First-principles data

1. gas-phase dissociative electron attachment e⁻ + SnMe3(CF3) → SnMe2(CF3)⁻ + CH3: ωB97M-V//ωB97X-D3(BJ) (remark: not checked against measurements) thermochemical reaction threshold ΔE(0 K) 0.66 eV
2. gas-phase dissociative electron attachment e⁻ + IrCp(CO)(NCMe) → IrCp(NCMe)⁻ + CO, NCMe: acetonitrile: ωB97M-V//ωB97X-D3(BJ) (remark: not checked against measurements) thermochemical reaction threshold ΔE(0 K) 1.95 eV
3. dissociative attachment process e + AlOF → F⁻ + AlO in the gas phase: CCSD(T)//ωB97X-D3(BJ) (remark: not checked against measurements) thermochemical reaction threshold ΔE(0 K) 2.65 eV
4. the gas-phase dissociative ionization e⁻ + GeMe3(NEt2) → GeMe3⁺ + NEt2 + 2 e⁻: PBE0-D3(BJ)//ωB97X-D3(BJ) (remark: not checked against measurements) thermochemical reaction threshold ΔE(0 K) 9.28 eV
5. gas-phase dissociative ionization e⁻ + BMe(OH)2 → B(OH)2 + CH3⁺ + 2 e⁻: r2SCAN-D4//ωB97X-D3(BJ) (remark: not checked against measurements) thermochemical reaction threshold ΔE(0 K) 14.30 eV
6. gas-phase dissociative electron attachment e⁻ + SiH2(OiPr) → SiH2 + OiPr⁻: r2SCAN-D4//ωB97X-D3(BJ) (remark: not checked against measurements) thermochemical reaction threshold ΔE(0 K) 2.25 eV
7. gas-phase dissociative electron attachment e⁻ + BMeEt → BEt + CH3⁻: r2SCAN-D4//ωB97X-D3(BJ) (remark: not checked against measurements) thermochemical reaction threshold ΔE(0 K) 3.61 eV
8. gas-phase dissociative electron attachment e⁻ + ZnMe(SMe) → Zn(SMe)⁻ + CH3: CCSD(T)//ωB97X-D3(BJ) (remark: not checked against measurements) thermochemical reaction threshold ΔE(0 K) 1.48 eV
9. gas-phase dissociative electron attachment e⁻ + Co(CO)2(NO)(NCMe) → Co(CO)(NO)(NCMe)⁻ + CO, NCMe: acetonitrile: ωB97M-V//ωB97X-D3(BJ) (remark: not checked against measurements; spin-contaminated) thermochemical reaction threshold ΔE(0 K) 0.77 eV
10. gas-phase dissociative ionization e⁻ + HfCp2Br2 → HfCp2Br + Br⁺ + 2 e⁻: B2GP-PLYP-D3(BJ)//ωB97X-D3(BJ) (remark: not checked against measurements) thermochemical reaction threshold ΔE(0 K) 15.77 eV
11. gas-phase dissociative electron attachment e⁻ + Y(EtCp)3 → Y(EtCp)2 + EtCp⁻: PBE0-D3(BJ)//ωB97X-D3(BJ) (remark: not checked against measurements) thermochemical reaction threshold ΔE(0 K) 2.29 eV
12. ionizing electron–molecule collision e + Si(NH<sub>3</sub>) → NH<sub>3</sub> + Si⁺ + 2e in the gas phase: r2SCAN-D4//ωB97X-D3(BJ) (remark: not checked against measurements) thermochemical reaction threshold ΔE(0 K) 9.39 eV
13. dissociative electron ionisation of an isolated CClI molecule giving neutral CCl, I⁺ and 2 outgoing electrons: ωB97M-V//ωB97X-D3(BJ) thermochemical reaction threshold ΔE(0 K) 12.15 eV
14. gas-phase dissociative ionization e⁻ + VMe → V + CH3⁺ + 2 e⁻: r2SCAN-D4//ωB97X-D3(BJ) (remark: not checked against measurements; a ground state's spin is unsure) thermochemical reaction threshold ΔE(0 K) 12.88 eV
15. gas-phase dissociative electron attachment e⁻ + tBu-dad → (CH3)3CNCHCNC(CH3)3 + H⁻, parent molecule: 1,4-di-tert-butyl-1,4-diazabutadiene: PBE0-D3(BJ)//ωB97X-D3(BJ) (remark: not checked against measurements) thermochemical reaction threshold ΔE(0 K) 3.21 eV
16. the gas-phase dissociative ionization e⁻ + BMeEt → BMe + C2H5⁺ + 2 e⁻: PBE0-D3(BJ)//ωB97X-D3(BJ) (remark: not checked against measurements) thermochemical reaction threshold ΔE(0 K) 11.44 eV
17. the gas-phase dissociative ionization e⁻ + PdCp(OH) → Pd(OH) + Cp⁺ + 2 e⁻: ωB97M-V//ωB97X-D3(BJ) (remark: not checked against measurements; a ground state's spin is unsure) thermochemical reaction threshold ΔE(0 K) 10.37 eV
18. dissociative attachment process e + MoOS → O⁻ + MoS in the gas phase: CCSD(T)//ωB97X-D3(BJ) (remark: not checked against measurements; some of this molecule's thresholds have a large triples correction) thermochemical reaction threshold ΔE(0 K) 5.02 eV
19. gas-phase dissociative ionization e⁻ + AlH(nBu) → Al(nBu)⁺ + H + 2 e⁻: ωB97M-V//ωB97X-D3(BJ) (remark: not checked against measurements) thermochemical reaction threshold ΔE(0 K) 9.07 eV
20. the gas-phase ion-pair formation e⁻ + HfF4(NH3) → HfF4⁻ + NH3⁺ + e⁻: B2GP-PLYP-D3(BJ)//ωB97X-D3(BJ) (remark: not checked against measurements) thermochemical reaction threshold ΔE(0 K) 10.70 eV
21. gas-phase dissociative electron attachment e⁻ + InMe2(OAc) → InMe(OAc) + CH3⁻: r2SCAN-D4//ωB97X-D3(BJ) (remark: not checked against measurements) thermochemical reaction threshold ΔE(0 K) 2.62 eV
22. dissociative attachment process e + SnH<sub>2</sub>I<sub>2</sub> → I⁻ + SnH<sub>2</sub>I in the gas phase: r2SCAN-D4//ωB97X-D3(BJ) (remark: not checked against measurements) thermochemical reaction threshold ΔE(0 K) -0.42 eV
23. F atom elimination from GaF<sub>2</sub>(OH) upon gas-phase electron capture to leave the GaF(OH)⁻ anion: PBE0-D3(BJ)//ωB97X-D3(BJ) (remark: not checked against measurements) thermochemical reaction threshold ΔE(0 K) 2.67 eV
24. dissociative electron ionisation of an isolated AsOF<sub>3</sub> molecule giving neutral AsF<sub>3</sub>, O⁺ and 2 outgoing electrons: B2GP-PLYP-D3(BJ)//ωB97X-D3(BJ) (remark: not checked against measurements) thermochemical reaction threshold ΔE(0 K) 16.39 eV
25. the gas-phase dissociative electron attachment e⁻ + CoOF → CoF + O⁻: ωB97M-V//ωB97X-D3(BJ) (remark: not checked against measurements; unsure, as CCSD(T) disagrees; a ground state's spin is unsure; spin-contaminated) thermochemical reaction threshold ΔE(0 K) 2.65 eV
26. electron-induced cleavage of a free ZnCl(NH<sub>2</sub>) molecule into neutral ZnCl, the NH<sub>2</sub>⁺ fragment ion and 2 outgoing electrons: B2GP-PLYP-D3(BJ)//ωB97X-D3(BJ) (remark: not checked against measurements) thermochemical reaction threshold ΔE(0 K) 14.54 eV
27. gas-phase dissociative ionization e⁻ + Rh(C5Me5)(CO) → Rh(CO)⁺ + C5Me5 + 2 e⁻: r2SCAN-D4//ωB97X-D3(BJ) (remark: not checked against measurements; a ground state's spin is unsure) thermochemical reaction threshold ΔE(0 K) 10.93 eV
28. gas-phase dissociative electron attachment e⁻ + AlMe2(NCO) → AlMe(NCO) + CH3⁻: B2GP-PLYP-D3(BJ)//ωB97X-D3(BJ) (remark: not checked against measurements) thermochemical reaction threshold ΔE(0 K) 3.55 eV
29. the gas-phase dissociative ionization e⁻ + PH2(OMe) → PH(OMe) + H⁺ + 2 e⁻: ωB97M-V//ωB97X-D3(BJ) (remark: not checked against measurements) thermochemical reaction threshold ΔE(0 K) 16.76 eV
30. gas-phase dissociative electron attachment e⁻ + MgCl(OiPr) → MgCl + OiPr⁻: CCSD(T)//ωB97X-D3(BJ) (remark: not checked against measurements) thermochemical reaction threshold ΔE(0 K) 2.42 eV
31. gas-phase ion-pair formation e⁻ + Mo(CO)(CNMe) → Mo(CNMe)⁻ + CO⁺ + e⁻, CNMe: methyl isocyanide: B2GP-PLYP-D3(BJ)//ωB97X-D3(BJ) (remark: not checked against measurements; a ground state's spin is unsure) thermochemical reaction threshold ΔE(0 K) 15.24 eV
32. gas-phase ion-pair formation e⁻ + SiMe2(vinyl) → SiMe2⁺ + C2H3⁻ + e⁻: B2GP-PLYP-D3(BJ)//ωB97X-D3(BJ) (remark: not checked against measurements) thermochemical reaction threshold ΔE(0 K) 10.19 eV